When interstitial Zr diffusion in 4H-silicon carbide (path: the lowest for long-range travel within one plane, charge 0) is calculated with DFT (PBEsol) (remark: a change of spin could lower the barrier; the supercell may bias an open shell's anisotropy; not checked against measurements), the slope of the migration barrier with tensile biaxial strain in the (001) plane is -8 meV/%, the slope of the migration barrier with tensile strain under uniaxial stress along [100] (minimum over orientations) is -11 meV/% and the slope of the migration barrier with tensile strain under uniaxial stress along [100] (maximum over orientations) is 1 meV/%.